First-principles data

Task: estimate the r²SCAN result for cubic Yb3GaC (Pm-3m).
Answer: reflectance (450 nm) 37 %, reflectance (550 nm) 36 %, reflectance (633 nm) 39 % and reflectance (650 nm) 38 %

Task: estimate the r²SCAN result for orthorhombic V5Si (Cmmm).
Answer: interband ε2 (3 eV) 26 and interband ε2 (5 eV) 8.9

Task: estimate the r²SCAN result for tetragonal Mg5CuGa4 (P4/mmm).
Answer: mean Bader basin volume (Mg) 6.4 Å³, mean Bader basin volume (Cu) 25.9 Å³ and mean Bader basin volume (Ga) 30.2 Å³

Task: estimate the r2SCAN+rVV10 shifted to the HSE06 gap result for orthorhombic Cs5GeP3 (Pnma).
Answer: refractive index at 589 nm (along a) 3.08, refractive index at 589 nm (along b) 2.38 and refractive index at 589 nm (along c) 3.21

Task: estimate the r²SCAN result for tetragonal ZrTiSn (P4/nmm).
Answer: permittivity at 633 nm (ε1) 3.8 and permittivity at 633 nm (ε2) 20

Task: estimate the r²SCAN result for Mg4ZrAg5 (P4/mmm).
Answer: volume 18.4 Å³/atom

Q: What does r²SCAN give for cubic MgO2 (Pa-3)?
A: The mean Bader charge (Mg) is 1.76 e and the mean Bader charge (O) is -0.88 e.

Q: What does HSE give for triclinic YBi15Ti12O48 (P1)?
A: The computed band gap is 3.74 eV.